We ran PET-OMat-S (machine-learned potential) on Sn2Ge6SeS3Te4 in Pm and found that its volume per atom is 26 Å^3/atom.
When S$_{2}$Sb in C2/m is calculated with rVV10, the volume per atom is 24 Å^3/atom.
When a (110) slab of Al$_{5}$Co$_{2}$Ni$_{2}$Ru in P4mm (film thickness 4.1 Å) is calculated with GGA-PBEsol, the E$_{surf}$ is 2.3 J m-2.
We ran r²SCAN+SOC on the (110) surface of VCrIrSi in F-43m (4.1 Å film) (remark: doubtful) and found that its vacuum work function is 4.6 eV.
We ran r²SCAN on Sn substituting for vanadium in karelianite (vanadium trioxide) (1 out of 16) and found that its DOS near E$_{F}$ (about ±0.4 eV) is 0.437 states/eV per atom, its spin polarization around the Fermi energy is 99.48 %, its net magnetic moment of the simulation cell (spin only) is 31 μ_B and its largest single-site spin moment (m$_{max}$) is 1.726 μ_B.
We ran HSE on a (010) slab of Se$_{4}$Ti$_{3}$ in C2/m (film thickness 6.9 Å) and found that its DOS near E$_{F}$ (about ±0.2 eV) is 0.345 states/eV per atom.
When Cd substituting for Hf in rock-salt HfC in Fm-3m (1 in 16) is calculated with r²SCAN, the lattice parameter along the a axis is 4.647 angstrom, the avg. dopant–NN distance (6 neighbors) is 2.425 angstrom and the relative change in mean atomic volume is 0.865 %.
We ran GGA-PBEsol on a (100) slab of FeNiPdPt in I$\bar{4}$m2 (film thickness 3.8 Å) and found that its mean distance to the closest neighbouring atom is 2.482 angstrom, its slab thickness between the outermost nuclei is 2.243 angstrom and its minimum distance between any two atoms is 2.453 angstrom.
When NiSe$_{6}$Ta$_{2}$ in C2/m is calculated with BEEF-vdW (remark: doubtful: it includes the strain energy of another functional's geometry), the formation energy from the elements is -0.6 eV per atom.
When a neutral O vacancy (site 2 of 2) in Ba5LaO6 in C2/m (36-atom cell) is calculated with HSE, the DOS near E$_{F}$ (about ±0.4 eV) is 0.220 states/eV per atom.
When the (101) surface of YGeS in P4/nmm (17.2 Å film) is calculated with GGA-PBEsol (remark: doubtful), the DOS near E$_{F}$ (about ±0.2 eV) is 0.256 states/eV per atom.
We ran GGA-PBEsol on Cs2Pt3Te4 in Fmmm and found that its computed widest band gap in the vicinity of the Fermi level is 0.934 eV and its computed HOMO-LUMO gap is 0.934 eV.